## KInOF2 (P4/mmm, no. 123)
r²SCAN results
volume per atom: 15 Å³ per atom

## BaAg2TiS4 (I-42m, no. 121)
HSE06 results
calculated minimum direct energy gap: 1.45 eV

## Li2BaSn2N4 (C2/m, no. 12)
r²SCAN results
magnetic moment per atom: 0.0 μB/atom

## LiBeAs (P4/nmm, no. 129)
HSEsol results
calculated minimum direct energy gap: 1.90 eV
D_calc: 3.57 g/cm³
decomposition energy ΔE_d (compound minus competing phases): -130 meV atom⁻¹
lab value: density = 3.41 g/cm³ (ZrSiS type, single crystal)

## CeNbN3 (P21/m, no. 11)
HSE06 results
calculated E_g: 2.1 eV

## YNiGe2 (Cmcm)
r²SCAN results
volume per atom: 18 Å³ per atom

## PbVO3 (P4mm, no. 99)
r²SCAN results
shear elastic modulus: 45 GPa
E-modulus: 109 GPa

## MoMn3B4 (Pm, no. 6), double counting: fixed, kelvin: 600
PBEsol+DMFT at 600 K with a fixed double counting results
smaller of the magnetic-ion shares of the valence and conduction band edge states in DMFT, taken as 0 when no gap exists or a wide band sets it: 0.0 %

## Ca2CrF6 (Imma)
PBE results
formation energy from the elements: -3.3 eV per atom

## FeInO2(OH)2 (Cc)
a study of an altermagnet's splitting in HSE06 (with r2SCAN's k-mesh correction) results
average altermagnetic spin splitting (HSE06): 0.054 eV

## MgCo2NiC (P4/mmm, no. 123)
r²SCAN results
volume per atom: 11 Å³ per atom

## LiSc2Pt (Fm-3m, no. 225)
the RPA on formation and cohesion (on PBEsol's orbitals) results
random-phase-approximation (RPA) formation energy: -0.75 eV per atom